DFT results

Rh(CH<sub>2</sub>CHCH<sub>2</sub>)<sub>3</sub>* dissociation into Rh(CH<sub>2</sub>CHCH<sub>2</sub>)<sub>2</sub>* and CH<sub>2</sub>CHCH<sub>2</sub>* on Rh(100) | rev-vdW-DF2 (remark: this method puts whole depositions too far uphill; a bond is so stretched that an adsorbate may be little more than its pieces) | reaction energy (each species adsorbed separately) -0.74 eV
the reaction CH2CH(CH2)O* + O* → CH2CH(CH)O* + OH* on Ir(100) | rev-vdW-DF2 (remark: not checked against measurements) | reaction energy (each species adsorbed separately) -0.09 eV